Computed values

## Ni2GeSi [Pmc21], on the lattice of Pt2GeSi
DFT (PBEsol) results
DOS within ~0.2 eV of EF: 0.389 states/eV per atom

## SnCdSeTe [No. 25]
PET-MAD-S 1.6 (machine-learned potential) results
incompressibility: 29 GPa

## SrHfCo2Ga10 [No. 47]
r2SCAN meta-GGA results
remark: doubtful: it includes the strain energy of another functional's geometry
ΔEf: -0.28 eV per atom

## rock-salt GaN
HSE06 hybrid DFT results
calculated VBM–CBM gap: 1.89 eV
expt.: GaN (P63mc): band gap = 3.39 eV (bulk)

## W3VS8 [No. 25]
DFT (PBEsol) results
remark: doubtful: it includes the strain energy of another functional's geometry
ΔEf: -0.98 eV per atom

## GeSiO4 [No. 46], 6 GPa
DFT (PBE) results
volume: 15.3 Å³ per atom

## NaBeAs [No. 194]
revPBE results
ΔEf: -0.40 eV per atom

## Re2FeCu [No. 25], under uniaxial strain of -2.4% in the [001] direction
DFT (PBE) results
DOS within ~0.2 eV of EF: 0.783 states/eV per atom
mean Fermi velocity ⟨vF⟩: 3.663 10⁵ m/s
spin polarization near EF: -6.73 %
highest spin moment of any atom: 1.597 μB
strain energy: 7.552 meV per atom
uniaxial stress (tension positive): -7.376 GPa